DFT results

Formula & Space group & Case & Method & Remark & E_vac − E_VBM [eV] & observed \\
\hline
thallium tantalum sulfide (TlTaS3) & Pnma & (010) facet, 3.5 Å film & r²SCAN & - & 6.6 & - \\
indium molybdenum oxide (In2MoO6) & P42/mnm & (001) facet, 14.4 Å film & PBE & - & 4.7 & - \\
silver copper aluminum oxide (AgCuAl2O4) & P-6m2 & (11-20) facet, 4.4 Å film & vdW-DF-cx & - & 4.8 & - \\
hawleyite (cadmium(II) sulfide) & - & (110) facet, 4.1 Å film & HSEsol & - & 6.7 & CdS (phase not stated): ionisation energy 6.7 eV (single crystal, (110) face, 1x1 surface) \\
indium gallium phosphide (In2Ga3P5) & R3m & (11-20) facet, 7.9 Å film & LDA & - & 5.4 & - \\
Cd3SSe2 (100) surface & I-4m2 & 6.5 Å film & r²SCAN & - & 5.9 & - \\
S7SeSn4 & P3m1 & 2D slab, 2 layers & HSE06@PBE & doubtful & 7.0 & - \\
Bi2GaSbTe6 & Cm & 2D slab, 2 layers & LDA & doubtful & 5.1 & - \\
Pb2SeTe (11-20) surface & R-3m & 4.5 Å film & HSE06 & - & 5.2 & - \\
1T-tin(IV) selenide & - & 2D slab, 4 layers & r2SCAN+rVV10 & - & 6.3 & - \\
WSeTe & P-3m1 & sheet, 2 layers & PBE & - & 5.1 & - \\
magnesium zinc oxide (MgZnO2) & R-3m & (10-10) facet, 3.5 Å film & PBE & - & 5.5 & - \\
Ge2S5Sc2 & P-3m1 & 2D slab, 2 layers & HSE06 & - & 6.2 & - \\
Ge3SiSn2 (010) surface & Cm & 4.2 Å film, hydrogen-capped & PBEsol & - & 4.9 & - \\
In2SSe (100) surface & Pmn21 & 6.0 Å film & HSE06@PBE & - & 5.9 & - \\
carbon (110) surface & Fd-3m & 6.3 Å film, hydrogen-capped & r2SCAN+rVV10 & - & 3.4 & - \\